First-principles data

Ta(NMe2)5 adsorbed on Ir(111), with a quarter layer of O in fcc hollows (2×2), intact molecule, surface coverage 0.98 nm^-2 by r²SCAN+rVV10 (remark: at best metastable, as a reacted form is lower in r2SCAN+rVV10) -> shortest bond from adsorbate H to surface Ir 1.85 Å, largest change in C-H bond length on adsorption 0.096 Å, largest change in Ta-N bond length on adsorption 0.049 Å, largest change in C-N bond length on adsorption -0.046 Å